Simulation summary

1. Ge, N-vacancy pair (N_Ge–V_Ge), at the measured lattice, charge 0, spin 1/2, about Cs symmetry, nucleus: Ge with 4 Ge at 2.44 to 2.47 Å, 4.17 Å from the atom with the most spin, mean of 2 alike: PBEsol on HSE06 geometries (remark: probably depends on the cell's size; sensitive to the k-mesh; rough, as it's sensitive to the k-mesh; the isotropic part lacks core polarization) a_iso(⁷³Ge) -7.28 MHz, uniaxial part (A∥ − A_iso)/2 of the Ge-73 hyperfine tensor -1.89 MHz
2. α-quartz GeO2 [P3121], Al on Ge's site next to N on O's site, charge +1, spin 1/2, about C1 symmetry, nucleus: Ge with 3 O at 1.72 to 1.77 Å and 1 N at 1.92 Å, 1.92 Å from the atom with the most spin: DD-PBE0 on HSE06 geometries (remark: the isotropic part lacks core polarization) a_iso(⁷³Ge) 11.7 MHz, uniaxial part (A∥ − A_iso)/2 of the Ge-73 hyperfine tensor 0.70 MHz